Simulation summary

Ge₂₇In₁₁Sb₂₃Se₃₉ glass / r2SCAN with HSE06's shift (remark: a learned potential made the glass; this method failed a lab check: Tauc gap, between like materials) / calculated Tauc gap 0.561 eV
La₀.₅Zr₀.₂₁Hf₀.₁₈Ti₀.₁₁O₁.₇₅ glass / r2SCAN with HSE06's shift (remark: a learned potential made the glass) / calculated Tauc gap 4.77 eV / refractive index at 633 nm 2.091
As₄₄Sb₁₇Se₃₀Si₉ glass / r2SCAN with HSE06's shift (remark: a learned potential made the glass; this method failed a lab check: Tauc gap, between like materials) / calculated Tauc gap 0.925 eV
Te₀.₆As₀.₄ glass / r2SCAN with HSE06's shift (remark: a learned potential made the glass; this method failed a lab check: Tauc gap, between like materials) / calculated Tauc gap 0.762 eV
Hf₀.₈₅Al₀.₁₅OxNy glass (N/(N+O) = 0.13) / r2SCAN with HSE06's shift (remark: a learned potential made the glass) / calculated Tauc gap 4.15 eV / refractive index at 633 nm 2.143
Si₀.₃₇B₀.₃₄P₀.₂₉O₁.₉₇₅ glass / r2SCAN with HSE06's shift (remark: a learned potential made the glass) / calculated Tauc gap 7.83 eV / refractive index at 633 nm 1.490
Ge₂₀Sb₁₃Te₆₇ glass / r2SCAN with HSE06's shift (remark: a learned potential made the glass; this method failed a lab check: Tauc gap, between like materials) / calculated Tauc gap 0.357 eV
amorphous Y55Hf45 oxynitride with 27% N / r2SCAN with HSE06's shift (remark: a learned potential made the glass) / calculated Tauc gap 3.77 eV / refractive index at 633 nm 2.214
amorphous Ti77Ta23 oxide / r2SCAN with HSE06's shift (remark: a learned potential made the glass) / calculated Tauc gap 4.09 eV / refractive index at 633 nm 2.373
amorphous As40Ge30Se30 / r2SCAN with HSE06's shift (remark: a learned potential made the glass; this method failed a lab check: Tauc gap, between like materials) / calculated Tauc gap 0.914 eV
Ti₀.₈₃Zr₀.₁₇O₂ glass / r2SCAN with HSE06's shift (remark: a learned potential made the glass) / calculated Tauc gap 4.01 eV / refractive index at 633 nm 2.421
Si₀.₄₄Ta₀.₃₂Zr₀.₂₄O₂.₁₆ glass / r2SCAN with HSE06's shift (remark: a learned potential made the glass) / calculated Tauc gap 5.23 eV / refractive index at 633 nm 1.813
Si₀.₅B₀.₂₄Mg₀.₁₉Al₀.₀₇O₁.₆₅₅ glass / r2SCAN with HSE06's shift (remark: a learned potential made the glass) / calculated Tauc gap 6.75 eV / refractive index at 633 nm 1.526
Al₀.₄La₀.₃₄Hf₀.₂₆O₁.₆₃ glass / r2SCAN with HSE06's shift (remark: a learned potential made the glass) / calculated Tauc gap 5.73 eV / refractive index at 633 nm 1.929
Ge₂₂Sb₂₉Se₄₉ glass / r2SCAN with HSE06's shift (remark: a learned potential made the glass; this method failed a lab check: Tauc gap, between like materials) / calculated Tauc gap 0.881 eV
La₀.₉Al₀.₁O₁.₅ glass / r2SCAN with HSE06's shift (remark: a learned potential made the glass) / calculated Tauc gap 5.02 eV / refractive index at 633 nm 2.049
amorphous Zr73Ti27 oxide / r2SCAN with HSE06's shift (remark: a learned potential made the glass) / calculated Tauc gap 4.37 eV / refractive index at 633 nm 2.253
Hf₀.₉Al₀.₁OxNy glass (N/(N+O) = 0.16) / r2SCAN with HSE06's shift (remark: a learned potential made the glass) / calculated Tauc gap 4.24 eV / refractive index at 633 nm 2.176
amorphous Zr40Y25Sr23Hf12 oxynitride with 48% N / r2SCAN with HSE06's shift (remark: a learned potential made the glass) / calculated Tauc gap 3.07 eV / refractive index at 633 nm 2.361
amorphous Ta41Si36Hf23 oxide / r2SCAN with HSE06's shift (remark: a learned potential made the glass) / calculated Tauc gap 5.05 eV / refractive index at 633 nm 1.836
Si₀.₆₈Ge₀.₂₆P₀.₀₆O₂.₀₃ glass / r2SCAN with HSE06's shift (remark: a learned potential made the glass) / calculated Tauc gap 5.85 eV / refractive index at 633 nm 1.515
amorphous Ge47Si15Te29S9 / r2SCAN with HSE06's shift (remark: a learned potential made the glass; this method failed a lab check: Tauc gap, between like materials) / calculated Tauc gap 0.538 eV
Ge₀.₅₂Zn₀.₃Hf₀.₁₈O₁.₇ glass / r2SCAN with HSE06's shift (remark: a learned potential made the glass) / calculated Tauc gap 4.13 eV / refractive index at 633 nm 1.874
As₂₂Ge₂₉S₂₂Se₂₇ glass / r2SCAN with HSE06's shift (remark: a learned potential made the glass; this method failed a lab check: Tauc gap, between like materials) / calculated Tauc gap 1.31 eV
Hf₀.₇₉Te₀.₂₁O₂ glass / r2SCAN with HSE06's shift (remark: a learned potential made the glass) / calculated Tauc gap 4.31 eV / refractive index at 633 nm 2.096
Hf₀.₄₆Al₀.₄₄La₀.₀₅Si₀.₀₅O₁.₇₅₅ glass / r2SCAN with HSE06's shift (remark: a learned potential made the glass) / calculated Tauc gap 5.79 eV / refractive index at 633 nm 1.908
amorphous Hf51Zr29Si20 oxide / r2SCAN with HSE06's shift (remark: a learned potential made the glass) / calculated Tauc gap 5.45 eV / refractive index at 633 nm 1.994
amorphous In55Ga21Sn14W10 oxide / r2SCAN with HSE06's shift (remark: a learned potential made the glass) / calculated Tauc gap 2.98 eV / refractive index at 633 nm 2.072
Zr₀.₈₁Hf₀.₁₁Ge₀.₀₈O₂ glass / r2SCAN with HSE06's shift (remark: a learned potential made the glass) / calculated Tauc gap 5.08 eV / refractive index at 633 nm 2.170
amorphous Ti84Ba16 oxide / r2SCAN with HSE06's shift (remark: a learned potential made the glass) / calculated Tauc gap 4.15 eV / refractive index at 633 nm 2.239
amorphous Ge44Si23Te20Se13 / r2SCAN with HSE06's shift (remark: a learned potential made the glass; this method failed a lab check: Tauc gap, between like materials) / calculated Tauc gap 0.673 eV
amorphous Ta71Ti29 oxide / r2SCAN with HSE06's shift (remark: a learned potential made the glass) / calculated Tauc gap 4.38 eV / refractive index at 633 nm 2.199